Calculated properties

With r2SCAN+rVV10, we obtain for wurtzite AlN doped with 25% La on the cation sites (zero stress, one Al₃₆La₁₂N₄₈ special quasirandom structure (SQS), single-domain) (remark: not checked against measurements) a piezoelectric coefficient e33 of 1.11 C/m², a piezoelectric coefficient e31 of -0.70 C/m², a piezoelectric coefficient e15 of -0.62 C/m² and an e31,f piezoelectric coefficient of a substrate-clamped film of -1.10 C/m².

With HSE06 ΔSCF on r2SCAN+rVV10 geometries, we obtain for a C atom (in C2H6Al; bonded to 3 H and Al; one of 2 alike) of reacted AlMe3 (split into C2H6Al (on O) and CH3 (on Si)) on CH₃-functionalized a-SiO₂ with 4.1 Si-CH₃ sites per nm² (surface concentration Γ = 0.69 nm⁻²) (remark: not checked against measurements; one small patch, and a learned potential made the glass; other products may be lower) a C 1s core-level shift (CLS) referenced to C coordinated by 3 H and Al in the free AlMe3 molecule of -0.48 eV.

With r2SCAN+rVV10, we obtain for a 4-atom copper cluster on oxygen-covered Ru(0001) (1/4 monolayer, hcp hollows, 2×2) (unreacted adsorbed state) (remark: this method missed its lab check; rests on an intact structure that is metastable against reacting with the surface; the slab's magnetism may be an artefact) an energy of the heaped or upright form less the flat-lying form of 0.72 eV.

With r2SCAN-D4/SMD//B3LYP-D4 with no outer waters, we obtain for the aqueous conversion of [In(CN)(H2O)6]²⁺ (pentagonal bipyramidal, singlet, ligand bound by 1 C) to [In(CN)(H2O)5]²⁺ (octahedral, singlet, ligand bound by 1 C) (balanced by liquid water; ligand, in any protonation state: cyanide) (remark: not checked against measurements) a ΔG°(25 °C) of -14.4 kJ/mol.

Calculations on a Ta interstitial defect in monoclinic HfO₂ [P2₁/c, #14] (charge -1, atom: O with 3 Hf at 2.10 to 2.18 Å and 1 Ta at 2.20 Å, 2.2 Å from the defect) with HSE06 ΔSCF on r2SCAN geometries (remark: such values missed their lab check) yield an O 1s binding energy shift with respect to the corresponding site in the pristine bulk of 0.16 eV and an O 1s core-level binding energy shift relative to the average over O sites in the perfect crystal of -0.10 eV.

Calculations on N(CH₃)₂ adsorbed on Al/Co-terminated CoAl(110) (lateral cell area: 0.91 nm²) with rev-vdW-DF2 yield a φ (coverage 4.4 nm⁻²) of 3.30 eV and an average QTAIM (Bader) charge per adsorbate at 4.4 nm⁻² of -0.71 e.

Calculations on Hf(NO3)4 adsorbed on a full inhibitor layer of acetic acid (bound by AcOH → C2H3O2* + ½ H2; 7.4 per nm²), less one molecule per cell, on W(110) (clean surface) (lateral cell area 1.48 nm², under 10 Pa of gas) with transition-state theory on optB88-vdW//r2SCAN+rVV10 (remark: not checked against measurements; the adsorbed precursor is ionized, so this holds only at about one per cell; with estimated vibrations) yield a log10 θeq of the intact molecule at 250 °C, neglecting reactions of -2.5.

With r2SCAN+rVV10, we obtain for adsorbed NH on hydroxylated alpha-Al₂O₃(0001), 15.3 bridging OH/nm² (not dissociated, surface concentration 0.73E14 cm-2) (remark: at best metastable, as a reacted form is lower in r2SCAN+rVV10) a shortest N-O bond length between adsorbate and surface of 1.53 Å, a shortest H···N hydrogen-bond distance (surface O-H donor) of 1.72 Å and a largest N-H bond length change, adsorbed minus free molecule of -0.018 Å.

With r2SCAN+rVV10, we obtain for magnesium-doped wurtzite ZnO, 25% of cation sites, column-ordered along the c direction (homogeneous ferroelectric switching via the layered hexagonal (h-BN-like) state, Zn₃₆Mg₁₂O₄₈ supercell, zero external stress) a Psp (half the switching charge along c) of 83.4 μC cm⁻², a mean anion displacement relative to the cations of 1.219 Å and a mean effective charge of an anion over its switching displacement of -2.00 e.

With r2SCAN-D4//ωB97X-D3(BJ), we obtain for WF(NH₂)⁺ formation from gas-phase WF₂(NH₂) (e⁻ + WF₂(NH₂) → WF(NH₂)⁺ + F + 2e⁻) (remark: not checked against measurements; a ground state's spin is unsure) a thermochemical threshold Eth(0 K) of 13.19 eV.

With DFT (r2SCAN), we obtain for beta-brass (CuZn) [Pm-3m] (remark: not checked against measurements) a squared intraband plasma frequency in energy units, ħ²ω_p² of 97.5 eV².

With optB88-vdW//rev-vdW-DF2, we obtain for the (110) surface of WSi2 [I4/mmm] (axes: 3.2 × 3.2 × 7.9 Å) (remark: not checked against measurements) a surface energy per unit area of 2.35 J/m2.